According to r²SCAN on HSE06 geometries, the point defect Ni<sub>Si</sub> in Si (charge -2, spin 1, about C3v symmetry, nucleus: Si with 1 Ni at 2.26 Å and 3 Si at 2.33 to 2.34 Å, 2.26 Å from the atom with the most spin) (remark: rough, as it's sensitive to the k-mesh; the isotropic part lacks core polarization) has an isotropic ²⁹Si hyperfine parameter A<sub>iso</sub> of 11.5 MHz and a ²⁹Si dipolar hyperfine coupling T (A∥ = a<sub>iso</sub> + 2T) of -0.28 MHz.
According to r²SCAN on HSE06 geometries, the Cl<sub>C</sub>-Va<sub>Si</sub> complex in 4H-SiC (P6<sub>3</sub>mc, #186) (4H polytype, charge +2, spin 3/2, on the hexagonal site of Si and the quasi-cubic site of C, about Cs symmetry, nucleus: Si with 4 C at 1.85 to 1.89 Å, 1.85 Å from the atom with the most spin, mean of 2 alike) (remark: a state with opposed spins is lower; the ground state is unsure; the isotropic part lacks core polarization) has an isotropic ²⁹Si hyperfine parameter A<sub>iso</sub> of 11.0 MHz and a ²⁹Si dipolar hyperfine coupling T (A∥ = a<sub>iso</sub> + 2T) of 0.11 MHz.